Tb2Au5F21 (space group P-1) was studied in r2SCAN, where its average Tb Bader charge equals 2.44 e, its average Au Bader charge equals 1.59 e and its average F Bader charge equals -0.61 e.